First-principles data

Crystal & Symmetry & Theory & Volume [Å³ per atom] \\
\hline
HfNiSi & F-43m & r²SCAN & 15.8 \\